Computed values

r2SCAN+rVV10 predicts that one N2 molecule in amorphous Si2N2O (at one cell's lowest site, centred 2.38 Å from the nearest atom of the undisturbed glass, closest contact N to O 2.51 Å, at rest) (remark: a learned potential made the glass; for the intact gas, which may also react with the glass) has a harmonic wavenumber ν̃ of the highest-frequency guest mode in a rigid glass matrix of 2460 cm^-1, a harmonic wavenumber ν̃ of the 2nd highest guest mode in a rigid glass matrix of 320 cm^-1, a 3rd highest guest harmonic frequency in the frozen-host approximation of 290 cm^-1, a 4th highest harmonic frequency of the guest (host atoms fixed) of 210 cm^-1, a 5th highest harmonic frequency of the guest (host atoms fixed) of 180 cm^-1 and a 6th highest harmonic frequency of the guest (host atoms fixed) of 70 cm^-1.

r2SCAN+rVV10 gives one NH3 molecule in hydrogenated amorphous silicon carbonitride (SiCN:H) with 39% H (modelled as Si36N22C28H54) (at one cell's bottleneck, centred 1.84 Å from the nearest atom of the undisturbed glass, closest contact H to H 1.97 Å, at the transition state) (remark: the glass is a bond-switching model) a 7th highest harmonic frequency of the guest (host atoms fixed) of 320 cm^-1, a 8th highest harmonic frequency of the guest (host atoms fixed) of 210 cm^-1, a 9th highest harmonic frequency of the guest (host atoms fixed) of 190 cm^-1, a 10th highest harmonic frequency of the guest (host atoms fixed) of 140 cm^-1 and a 11th highest harmonic frequency of the guest (host atoms fixed) of 110 cm^-1.

r2SCAN+rVV10 predicts that one Cl2 molecule in organosilicate glass (SiCOH) in porous form (methyl:Si = 2:3, cell formula Si27C18O45H54) (at the transition state in the bottleneck of one simulation cell, centered 2.44 Å from the nearest atom of the unperturbed glass, shortest contact Cl···H 2.81 Å) (remark: the glass is a bond-switching model; for the intact gas, which may also react with the glass) has a harmonic wavenumber ν̃ of the highest-frequency guest mode in a rigid glass matrix of 560 cm^-1, a harmonic wavenumber ν̃ of the 2nd highest guest mode in a rigid glass matrix of 110 cm^-1, a 3rd highest guest harmonic frequency in the frozen-host approximation of 70 cm^-1, a 4th highest harmonic frequency of the guest (host atoms fixed) of 50 cm^-1 and a 5th highest harmonic frequency of the guest (host atoms fixed) of 30 cm^-1.

r2SCAN+rVV10 gives one CH4 molecule in amorphous Si4O5N2 network (site of lowest insertion energy in one supercell, nearest atom of the unperturbed glass 3.21 Å from its center, tightest contact H–O 2.49 Å, thermal motion neglected) (remark: a learned potential made the glass) a 13th highest harmonic frequency of the guest (host atoms fixed) of 130 cm^-1.

r2SCAN+rVV10 predicts that one Ne atom in non-crystalline SiCN hydrogenated to 21 at.% H (cell formula Si46N32C26H28) (geometry: transition state, site: bottleneck of one cell, ring atoms: 8 Si, 4 C, 4 N, center to nearest atom of undisturbed glass: 1.64 Å, closest contact: Ne–H 1.97 Å) (remark: the glass is a bond-switching model; the top is approximate, as no saddle converged) has a harmonic wavenumber ν̃ of the highest-frequency guest mode in a rigid glass matrix of 300 cm^-1 and a harmonic wavenumber ν̃ of the 2nd highest guest mode in a rigid glass matrix of 140 cm^-1.

r2SCAN+rVV10 gives one Ne atom in bridged organosilica glass (SiCOH) with 25% CH2 and 75% O bridges (simulated as Si32C16O48H32) (at the transition state in the bottleneck of one simulation cell, centered 1.85 Å from the nearest atom of the unperturbed glass, shortest contact Ne···H 2.07 Å) (remark: the glass is a bond-switching model) a harmonic wavenumber ν̃ of the highest-frequency guest mode in a rigid glass matrix of 190 cm^-1 and a harmonic wavenumber ν̃ of the 2nd highest guest mode in a rigid glass matrix of 70 cm^-1.

r2SCAN+rVV10 predicts that one Cl2 molecule in amorphous sp²-bonded BN (at one cell's lowest site, centred 3.02 Å from the nearest atom of the undisturbed glass, closest contact Cl to N 2.34 Å, at rest) (remark: the glass is a bond-switching model; for the intact gas, which may also react with the glass) has a harmonic wavenumber ν̃ of the highest-frequency guest mode in a rigid glass matrix of 300 cm^-1, a harmonic wavenumber ν̃ of the 2nd highest guest mode in a rigid glass matrix of 200 cm^-1, a 3rd highest guest harmonic frequency in the frozen-host approximation of 190 cm^-1, a 4th highest harmonic frequency of the guest (host atoms fixed) of 130 cm^-1, a 5th highest harmonic frequency of the guest (host atoms fixed) of 110 cm^-1 and a 6th highest harmonic frequency of the guest (host atoms fixed) of 90 cm^-1.

r2SCAN+rVV10 predicts that one Ar atom in amorphous SiN:H containing 20 at.% hydrogen (modeled as Si44N62H26) (transition state at the bottleneck of one cell, ring of 7 Si and 7 N atoms, centered 1.12 Å from the nearest atom of the unperturbed glass, shortest contact Ar–H 2.01 Å) (remark: the glass is a bond-switching model) has a harmonic wavenumber ν̃ of the highest-frequency guest mode in a rigid glass matrix of 280 cm^-1 and a harmonic wavenumber ν̃ of the 2nd highest guest mode in a rigid glass matrix of 210 cm^-1.

r2SCAN+rVV10 gives one NO molecule in 7 at.% F-doped silica glass (SiOF) modeled as Si36F8O68 (transition state at the bottleneck of one cell, ring of 9 Si and 9 O atoms, centered 1.58 Å from the nearest atom of the unperturbed glass, shortest contact N–F 2.38 Å) (remark: the glass is a bond-switching model; the search can miss sites where the gas takes an electron or reacts; a lower path may be missing) a harmonic wavenumber ν̃ of the highest-frequency guest mode in a rigid glass matrix of 1990 cm^-1, a harmonic wavenumber ν̃ of the 2nd highest guest mode in a rigid glass matrix of 280 cm^-1, a 3rd highest guest harmonic frequency in the frozen-host approximation of 270 cm^-1, a 4th highest harmonic frequency of the guest (host atoms fixed) of 190 cm^-1 and a 5th highest harmonic frequency of the guest (host atoms fixed) of 110 cm^-1.

r2SCAN+rVV10 gives one H2 molecule in amorphous Ta2O5 network (transition-state structure in the ring of 5 Ta and 5 O forming one cell's limiting constriction, whose centre lies 1.83 Å from the nearest atom of the undistorted network, shortest contact 2.14 Å from guest H to host O) (remark: a learned potential made the glass) a harmonic wavenumber ν̃ of the highest-frequency guest mode in a rigid glass matrix of 4310 cm^-1, a harmonic wavenumber ν̃ of the 2nd highest guest mode in a rigid glass matrix of 650 cm^-1, a 3rd highest guest harmonic frequency in the frozen-host approximation of 580 cm^-1, a 4th highest harmonic frequency of the guest (host atoms fixed) of 540 cm^-1 and a 5th highest harmonic frequency of the guest (host atoms fixed) of 530 cm^-1.

r2SCAN+rVV10 predicts that one CO2 molecule in H-containing amorphous SiOCN (11 at.% H, simulated as Si40O40N18C10H14) (at one cell's bottleneck, in a ring of 10 Si, 3 C and 7 O atoms, centred 1.48 Å from the nearest atom of the undisturbed glass, closest contact O to H 2.06 Å, at the transition state) (remark: the glass is a bond-switching model; for the intact gas, which may also react with the glass) has a harmonic wavenumber ν̃ of the highest-frequency guest mode in a rigid glass matrix of 2410 cm^-1, a harmonic wavenumber ν̃ of the 2nd highest guest mode in a rigid glass matrix of 1350 cm^-1, a 3rd highest guest harmonic frequency in the frozen-host approximation of 640 cm^-1, a 4th highest harmonic frequency of the guest (host atoms fixed) of 610 cm^-1, a 5th highest harmonic frequency of the guest (host atoms fixed) of 250 cm^-1 and a 6th highest harmonic frequency of the guest (host atoms fixed) of 220 cm^-1.

r2SCAN+rVV10 gives one H2O molecule in amorphous SiO2 of ordinary density, built by bond switching (at one cell's bottleneck, in a ring of 7 Si and 7 O atoms, centred 2.33 Å from the nearest atom of the undisturbed glass, closest contact H to O 1.80 Å, at the transition state) (remark: the glass is a bond-switching model) a harmonic wavenumber ν̃ of the highest-frequency guest mode in a rigid glass matrix of 3820 cm^-1, a harmonic wavenumber ν̃ of the 2nd highest guest mode in a rigid glass matrix of 3700 cm^-1, a 3rd highest guest harmonic frequency in the frozen-host approximation of 1630 cm^-1, a 4th highest harmonic frequency of the guest (host atoms fixed) of 600 cm^-1, a 5th highest harmonic frequency of the guest (host atoms fixed) of 410 cm^-1 and a 6th highest harmonic frequency of the guest (host atoms fixed) of 310 cm^-1.

r2SCAN+rVV10 predicts that one CH4 molecule in B- and P-doped silica glass with B:P:Si = 3:2:14 (simulated as Si28B6P4O75) (site of lowest insertion energy in one supercell, nearest atom of the unperturbed glass 2.97 Å from its center, tightest contact H–O 2.52 Å, thermal motion neglected) (remark: the glass is a bond-switching model) has a harmonic wavenumber ν̃ of the highest-frequency guest mode in a rigid glass matrix of 3160 cm^-1, a harmonic wavenumber ν̃ of the 2nd highest guest mode in a rigid glass matrix of 3150 cm^-1, a 3rd highest guest harmonic frequency in the frozen-host approximation of 3120 cm^-1, a 4th highest harmonic frequency of the guest (host atoms fixed) of 3010 cm^-1, a 5th highest harmonic frequency of the guest (host atoms fixed) of 1550 cm^-1 and a 6th highest harmonic frequency of the guest (host atoms fixed) of 1540 cm^-1.

r2SCAN+rVV10 gives one H2O molecule in a-SiC:H with 42 at.% H (modeled as Si40C44H60) (guest stationary in the most stable position of one cell, its centre 2.12 Å from the nearest atom of the empty glass, nearest guest–host pair H–H at 1.82 Å) (remark: the glass is a bond-switching model) a harmonic wavenumber ν̃ of the highest-frequency guest mode in a rigid glass matrix of 3770 cm^-1, a harmonic wavenumber ν̃ of the 2nd highest guest mode in a rigid glass matrix of 3680 cm^-1, a 3rd highest guest harmonic frequency in the frozen-host approximation of 1590 cm^-1, a 4th highest harmonic frequency of the guest (host atoms fixed) of 450 cm^-1, a 5th highest harmonic frequency of the guest (host atoms fixed) of 350 cm^-1 and a 6th highest harmonic frequency of the guest (host atoms fixed) of 240 cm^-1.

r2SCAN+rVV10 predicts that one NH3 molecule in SiO2 (amorphous, Si:OH = 6:1, model formula Si36O75H6) (site of lowest insertion energy in one supercell, nearest atom of the unperturbed glass 2.4 Å from its center, tightest contact N–H 1.62 Å, thermal motion neglected) (remark: the glass is a bond-switching model) has a harmonic wavenumber ν̃ of the highest-frequency guest mode in a rigid glass matrix of 3580 cm^-1, a harmonic wavenumber ν̃ of the 2nd highest guest mode in a rigid glass matrix of 3570 cm^-1, a 3rd highest guest harmonic frequency in the frozen-host approximation of 3460 cm^-1, a 4th highest harmonic frequency of the guest (host atoms fixed) of 1640 cm^-1, a 5th highest harmonic frequency of the guest (host atoms fixed) of 1620 cm^-1 and a 6th highest harmonic frequency of the guest (host atoms fixed) of 1160 cm^-1.

r2SCAN+rVV10 gives one CH4 molecule in H-free amorphous silicon oxycarbide with 9 at.% C (Si42C10O64 model) (transition-state structure in the ring of 9 Si and 9 O forming one cell's limiting constriction, whose centre lies 2.44 Å from the nearest atom of the undistorted network, shortest contact 2.21 Å from guest H to host O) (remark: the glass is a bond-switching model) a harmonic wavenumber ν̃ of the highest-frequency guest mode in a rigid glass matrix of 3230 cm^-1, a harmonic wavenumber ν̃ of the 2nd highest guest mode in a rigid glass matrix of 3190 cm^-1, a 3rd highest guest harmonic frequency in the frozen-host approximation of 3180 cm^-1, a 4th highest harmonic frequency of the guest (host atoms fixed) of 3060 cm^-1, a 5th highest harmonic frequency of the guest (host atoms fixed) of 1570 cm^-1 and a 6th highest harmonic frequency of the guest (host atoms fixed) of 1560 cm^-1.

r2SCAN+rVV10 predicts that one H2O molecule in organosilicate glass (SiCOH) with CH3/Si = 1/3 (Si30C10O55H30 model) (site of lowest insertion energy in one supercell, nearest atom of the unperturbed glass 2.73 Å from its center, tightest contact H–O 2.15 Å, thermal motion neglected) (remark: the glass is a bond-switching model) has a 7th highest harmonic frequency of the guest (host atoms fixed) of 130 cm^-1, a 8th highest harmonic frequency of the guest (host atoms fixed) of 110 cm^-1 and a 9th highest harmonic frequency of the guest (host atoms fixed) of 60 cm^-1.

r2SCAN+rVV10 predicts that one HF molecule in a-C:H (36 at.% H, C96H54) (site of lowest insertion energy in one supercell, nearest atom of the unperturbed glass 2.6 Å from its center, tightest contact H–C 1.90 Å, thermal motion neglected) (remark: the glass is a bond-switching model) has a harmonic wavenumber ν̃ of the highest-frequency guest mode in a rigid glass matrix of 3310 cm^-1, a harmonic wavenumber ν̃ of the 2nd highest guest mode in a rigid glass matrix of 700 cm^-1, a 3rd highest guest harmonic frequency in the frozen-host approximation of 610 cm^-1, a 4th highest harmonic frequency of the guest (host atoms fixed) of 170 cm^-1, a 5th highest harmonic frequency of the guest (host atoms fixed) of 70 cm^-1 and a 6th highest harmonic frequency of the guest (host atoms fixed) of 50 cm^-1.

r2SCAN+rVV10 predicts that one Ne atom in amorphous Al2O3 network (transition-state structure in the ring of 6 Al and 6 O forming one cell's limiting constriction, whose centre lies 0.68 Å from the nearest atom of the undistorted network, shortest contact 2.17 Å from guest Ne to host O) (remark: a learned potential made the glass; bonds of the glass change) has a harmonic wavenumber ν̃ of the highest-frequency guest mode in a rigid glass matrix of 420 cm^-1 and a harmonic wavenumber ν̃ of the 2nd highest guest mode in a rigid glass matrix of 260 cm^-1.

r2SCAN+rVV10 gives one H2 molecule in PSG with a 1:8 P:Si atomic ratio (modeled as Si32P4O74) (site of lowest insertion energy in one supercell, nearest atom of the unperturbed glass 2.94 Å from its center, tightest contact H–O 2.60 Å, thermal motion neglected) (remark: the glass is a bond-switching model) a harmonic wavenumber ν̃ of the highest-frequency guest mode in a rigid glass matrix of 4360 cm^-1, a harmonic wavenumber ν̃ of the 2nd highest guest mode in a rigid glass matrix of 310 cm^-1, a 3rd highest guest harmonic frequency in the frozen-host approximation of 280 cm^-1, a 4th highest harmonic frequency of the guest (host atoms fixed) of 200 cm^-1 and a 5th highest harmonic frequency of the guest (host atoms fixed) of 130 cm^-1.

r2SCAN+rVV10 predicts that one NH3 molecule in OSG (SiCOH) with one methyl group per Si atom (modeled as Si22C22O33H66) (bottleneck of one cell, centre to nearest atom in the undisturbed glass: 1.61 Å, closest contact: H–H 1.97 Å, transition state) (remark: the glass is a bond-switching model; one of the path's saddles is unconfirmed, so the barrier may be too low; a lower path may be missing; the top is approximate, as no saddle converged) has a harmonic wavenumber ν̃ of the highest-frequency guest mode in a rigid glass matrix of 3590 cm^-1, a harmonic wavenumber ν̃ of the 2nd highest guest mode in a rigid glass matrix of 3550 cm^-1, a 3rd highest guest harmonic frequency in the frozen-host approximation of 3450 cm^-1, a 4th highest harmonic frequency of the guest (host atoms fixed) of 1650 cm^-1, a 5th highest harmonic frequency of the guest (host atoms fixed) of 1640 cm^-1 and a 6th highest harmonic frequency of the guest (host atoms fixed) of 1100 cm^-1.

r2SCAN+rVV10 gives one H2O molecule in amorphous HfO2 network (site of lowest insertion energy in one supercell, nearest atom of the unperturbed glass 2.1 Å from its center, tightest contact H–O 1.33 Å, thermal motion neglected) (remark: a learned potential made the glass; for the intact gas, which may also react with the glass) a 7th highest harmonic frequency of the guest (host atoms fixed) of 580 cm^-1, a 8th highest harmonic frequency of the guest (host atoms fixed) of 310 cm^-1 and a 9th highest harmonic frequency of the guest (host atoms fixed) of 220 cm^-1.